compound & case & method & remark & result \\
\hline
Si(110), with one H on each top Si atom & etch step (*Si)(*SiH)2Si(OH) + H2O(g) + NH3(g) → (*SiH)2Si(OH)2 + *SiH + NH3(g) (H2O breaking the Si-Si back bond, with NH3 as the proton's relay), 1.25 nm² cell & HSE06-D3(BJ)//r2SCAN+rVV10 with a CCSD(T) cluster correction & not checked against measurements & combined adsorption energy E$_{ads}$ of both molecules in the pre-reaction complex (negative if favourable) -0.79 eV; E$_{rxn}$ (non-interacting products minus non-interacting reactants) -0.46 eV; energy of reaction from infinitely separated reactants to surface-bound products prior to desorption -0.63 eV; energy required to desorb the volatile reaction product 0.17 eV \\
amorphous Si$_2$N$_2$O surface bearing 1.7 NH$_2$ groups, 3.4 OH groups and 3.4 NH groups per square nanometer & etch step (*N)(*O)2Si(NH2) + HF(g) + H2O(g) → (*O)2SiF(NH2) + *NH + H2O(g) (HF breaking the Si-N back bond, with H2O as the proton's relay), Si site, starting coordination 2 O (1.63, 1.64 Å) + 2 N (1.71, 1.72 Å), rupture of the 1.72 Å bond, lateral cell area 1.18 nm² & r2SCAN+rVV10 & not checked against measurements; one patch of a glass that a learned potential made; one site of one small amorphous model; the surface is metastable, as it has a lower form & combined adsorption energy E$_{ads}$ of both molecules in the pre-reaction complex (negative if favourable) -1.72 eV \\
α-cristobalite SiO2(101) with 4.9 single silanols per nm² & etch step (*O)SiF3 + HCl(g) + H2O(g) → *OH + H2O(g) + SiClF3(g) (HCl breaking the last Si-O back bond, with H2O as the proton's relay; once the site has reacted with 2 HF), 1.63 nm² cell & HSE06-D3(BJ)//r2SCAN+rVV10 & not checked against measurements; a proton is already shared or passed in the adsorbed state & combined adsorption energy E$_{ads}$ of both molecules in the pre-reaction complex (negative if favourable) -1.11 eV \\
germanium (100) surface in the 2×1 reconstruction with one hydrogen atom at each end of every dimer & etch step (*Ge)GeF3 + HF(g) + NH3(g) → *GeH + GeF4(g) + NH3(g) (HF breaking the last Ge-Ge back bond, with NH3 as the proton's relay; once the site has reacted with 2 HF), in-plane cell area of 1.28 nm² & HSE06-D3(BJ)//r2SCAN+rVV10 & not checked against measurements & combined adsorption energy E$_{ads}$ of both molecules in the pre-reaction complex (negative if favourable) -1.08 eV \\